First-principles data

SCAN+rVV10 gives the (100) surface plane of CsCNSe in Pnma (film 12.1 angstroms in thickness) an electron affinity (EA) of 1.33 eV.
DFT (PBEsol) predicts that Zr5Ag in P4/mmm has a near-Fermi-level density of states (DOS, window half-width ≈ 0.4 eV) of 1.050 states/eV per atom.
r²SCAN+SOC predicts that an As-for-P substitution (4-fold site) in BaCu2P2 in Cmme (1/12 substitution) has a near-Fermi-level density of states (DOS, window half-width ≈ 0.4 eV) of 0.352 states/eV per atom.
r2SCAN meta-GGA predicts that a Mn-for-Fe substitution in CaFeSbO5 in C2/c (1/4 substitution) has an energy of substitution of -0.41 eV.
HSE06 hybrid DFT gives a Cl-for-S substitution (site 2 of 3) in La3AgSnS7 in P6_3 (1/14 substitution) a computed largest E_g near the Fermi energy of 1.184 eV, a computed electronic gap between occupied and empty levels of 0.969 eV, a net spin magnetisation per cell of 1 Bohr magnetons and a largest atomic spin magnetic moment of 0.205 Bohr magnetons.
DFT (PBEsol) predicts that the (10-10) surface plane of Zr2N in P-3m1 (film 8.5 angstroms in thickness) has a surface energy γ of 2.45 J m-2.
DFT (PBEsol) gives SrPdZnGa2 in I-4m2 an elastic stiffness constant C33 of 93.28 GPa, an elastic stiffness constant C44 of 17.51 GPa, a Poisson's ratio (Hill) of 0.372, a longitudinal sound speed in the polycrystalline material of 3.781 km s⁻¹, a transverse wave speed c_T in a polycrystalline solid of 1.705 km s⁻¹ and a θ_D from the mean sound velocity of 212.0 K.
SevenNet-0 (machine-learned potential) gives Hf6MnVN2 in Amm2 (remark: doubtful: the cell and its end members may not have kept one structure) an E_mix (ref. Hf3MnN and Hf3VN, both Cmcm) of -0.949 meV/atom.
TPSS predicts that a neutral Ge antisite on the Si site (3-fold site) in Si8C7Ge in F-43m (cell size N_atoms = 64) has a computed electronic gap between occupied and empty levels of 0.000 eV.
DFT (PBEsol) gives MnReIr8 in P4/m a ΔE_f of -0.10 eV per atom.
HSE06 hybrid DFT gives AgHgSCl in Pmma a ΔE_f of -0.45 eV per atom.
GAM predicts that the (0001) surface plane of Ti2VMo2 in R-3m (film 9.0 angstroms in thickness) has a computed energy gap of 0.00 eV.
r2SCAN meta-GGA predicts that SrMgHg2Al2 in C2/m has a near-Fermi-level density of states (DOS, window half-width ≈ 0.4 eV) of 0.352 states/eV per atom.
HSE06 hybrid DFT gives the (100) surface plane of WSi2C3 in Imm2 (film 4.6 angstroms in thickness) (remark: doubtful: it includes the strain energy of another functional's geometry) a surface energy γ of 1.93 J m-2.
In experiments on Tb2O3 (Ia-3), the work function is 2.1 eV (apparent (Richardson) work function, thermionic emission). r2SCAN meta-GGA gives the (0001) surface plane of terbium sesquioxide in P-3m1 (film 11.5 angstroms in thickness) (remark: doubtful: the cells may be in different spin or electronic states, so their differences needn't come from the stated change) an electron work function of 3.47 eV.
DFT (PBEsol) gives the (101) surface of Ag2In2Sn in P4/mbm (9.1 Å film) a surface energy γ of 0.54 J m-2.
r2SCAN meta-GGA gives MgSc3Ru2 in P4/mmm a lattice parameter a of 3.236 angstrom and a c of 10.84 angstrom.
PET-OMAD-S (machine-learned potential) predicts that BaAg5Ga2 in Immm (remark: without LO-TO splitting) has a highest Γ-point phonon frequency of 202 1/cm.
HSEsol gives a neutral missing N atom in CrHfCN in Cm (cell size N_atoms = 32) (remark: doubtful: the moment doesn't fit the electron count, so bands are partly filled on this k-mesh) a computed electronic gap between occupied and empty levels of 0.000 eV, a net spin magnetisation per cell of 5.5 Bohr magnetons and a largest atomic spin magnetic moment of 2.738 Bohr magnetons.
HSEsol predicts that a neutral B vacancy in Co8NiB2Si4 in I-42m (30-atom cell) has a near-Fermi-level density of states (DOS, window half-width ≈ 0.4 eV) of 0.423 states/eV per atom.
DFT-LDA predicts that Nb2RhAl3 in P6_3/mmc (remark: doubtful: the average over energy may be far from the value at the Fermi level itself, and can even change the other way) has a near-Fermi-level density of states (DOS, window half-width ≈ 0.4 eV) of 0.550 states/eV per atom.
HSE06 hybrid DFT gives Ga2Te2Se in Cc an E_mix (ref. Ga2Se3 and Ga2Te3, both Cc) of 0.142 meV/atom.
HSE03 gives the (11-20) surface plane of TiTaNb2C3 in R3m (film 6.2 angstroms in thickness) a computed energy gap of 0.00 eV.
r2SCAN meta-GGA predicts that Sc4MgCdS8 in F-43m has an E_mix (ref. Sc2CdS4 and Sc2MgS4, both Fd-3m) of 1.042 meV/atom.